First-principles data

w-AlN, zinc at the aluminum position neighboring carbon at the nitrogen position, S = 1/2 center, net charge -1, symmetry ~C3v / PBEsol on HSE06 geometries / sum of Al atomic spin populations 0.07 electrons / sum of C atomic spin populations 0.52 electrons / sum of N atomic spin populations 0.30 electrons / sum of Zn atomic spin populations 0.11 electrons
corundum (Al2O3), silicon at the aluminum position neighboring silicon at the aluminum position, q = -1, S = 1/2, approximately C3 symmetry / DD-PBE0 on HSE06 geometries (remark: this charge is never the stable one) / sum of Al atomic spin populations 0.06 electrons / sum of O atomic spin populations 0.42 electrons / sum of Si atomic spin populations 0.52 electrons